Simulation summary

trigonal Co5Pd4Ni intermetallic (space group P3m1), Pt_{Co} (site 3 of 5), 5% Pt substitution; DFT (r2SCAN); lattice constant a: 2.641 Å; lattice constant c: 21.14 Å; mean distance from the doped site to its 12 nearest neighbours: 2.637 Å; change in volume per atom: 0.978 %
tetragonal V3Cr intermetallic (space group P4/mmm), Nb_{V} (14-fold site), substitution level 1/24; hybrid DFT (HSE06); density of states within about 0.4 eV of the Fermi level: 0.918 states/eV per atom
hexagonal K2NaBi intermetallic (space group P6_3/mmc), neutral v_{Na}, 32-atom cell, chemical potentials of the pure elements; DFT (PBEsol); defect formation energy: 1.3 eV
rhombohedral cesium yttrium indium bromide CsYIn2Br6 (space group R3), I_{Br} (site 1 of 2), substitution level 1/18; OFR2 (remark: doubtful: it includes the strain energy of another functional's geometry); substitution energy: 0.5 eV
triclinic scandium selenide ScSe2 (space group P-1); DFT-LDA; hole mass (harmonic mean over directions): 0.430 m_e
Ta2Nb2Ru (space group I4/mmm), (110) surface, 4.5 Å film; r2SCAN+rVV10; density of states within about 0.2 eV of the Fermi level: 1.212 states/eV per atom
orthorhombic palladium nickel phosphide PdNi2P (space group Cmcm); SCAN+rVV10; calculated band gap: 0.0 eV
hexagonal lithium beryllium arsenide LiBeAs (space group P6_3mc); MACE-MPA-0 (machine-learned potential); shear modulus (Hill average): 44.96 GPa; Young's modulus (Hill average): 113.3 GPa; elastic constant C11: 137.3 GPa; elastic constant C12: 65.34 GPa; elastic constant C13: 39.50 GPa; elastic constant C33: 144.4 GPa
scheelite-type BaWO4 (space group I41/a), Bi substituting for Ba, 1 in 4; r2SCAN+SOC (remark: doubtful); net spin moment of the cell: 0.732 μB; largest spin moment on one atom: 0.328 μB; largest orbital moment on one atom, in size: 0.251 μB
CaMnAsH (space group P4/nmm); DFT-LDA; net moment: 0.4 μB per atom
MgLa2GeO6 (space group R-3), Ta substituting for Mg, 1 in 4; hybrid DFT (HSE06); substitution energy: 4.8 eV
Mg2HfO4 (space group C2/m), (110) surface, 12.6 Å film; DFT (r2SCAN); surface energy: 1.6 J/m²
monoclinic lithium lanthanum niobium oxide LiLa2NbO6 (space group P2_1/c), (010)-oriented surface, 11.5 Å thin film; DFT (PBEsol); ionization potential: 5.7 eV
tetragonal KCuFCl2 (space group I4/mcm), (100)-oriented surface, 10.5 Å thin film; SevenNet-l3i5 (machine-learned potential); surface energy: 0.1 J/m²
tetragonal Nb2Ir2GaBi intermetallic (space group I-42d); MACE-MPA-0+D3(BJ) (machine-learned potential); volume: 20 Å³ per atom
monoclinic ordered FrBr0.4I0.6 (space group C2/m), (110)-oriented surface, 5.1 Å thin film; DFT (PBEsol); surface energy: 0.2 J/m²